Calculated properties

r2SCAN meta-GGA gives WPd₁₂ in Im3̄, no. 204 a Drude plasma frequency of 2.13 eV, a √⟨v_F²⟩ of 1.95 ×10⁵ m/s and a bulk resistivity × electron mean free path of 25.5 ×10⁻¹⁶ Ω m². r2SCAN+rVV10 gives Fe2NbTe3 in P21/m a Drude plasma frequency of 1.59 eV, a √⟨v_F²⟩ of 3.34 ×10⁵ m/s, a bulk resistivity × electron mean free path of 71.3 ×10⁻¹⁶ Ω m², a plasma frequency along the direction where it is lowest of 0.61 eV, a max. plasma freq. of 2.49 eV and a best-axis ρλ of 31.2 ×10⁻¹⁶ Ω m².